Calculated properties

Crystal, Theory, Remark, Result
*CH3CHCH3 → *CH3CCH3 + *H on the N/Ti-terminated TiN(100) facet, rev-vdW-DF2, not checked against measurements, "energy change of the surface reaction, each species adsorbed on its own 1.39 eV"
gas-phase dissociation HfCp2Me2⁻ → HfCpMe2⁻ + Cp, ωB97M-V//ωB97X-D3(BJ), not checked against measurements; more diffuse functions might bind the anion more; the ion is at best metastable, 0 K dissociation energy 4.15 eV